First-principles data

Calculations on ordered W0.5Mo0.5N [Imm2] with PET-OMAD-S (machine-learned potential) yield an E_rel (reference: P-6m2 ordering, 25% unlike pairs) of 5.359 meV atom⁻¹.